DFT results

ordered Hf₀.₅Ti₀.₅GeO₄ (Pmm2), [010] axis strained by +3%, remaining dimensions unchanged
functional: PBE+D3(BJ)
electron band mass: 0.39 m_0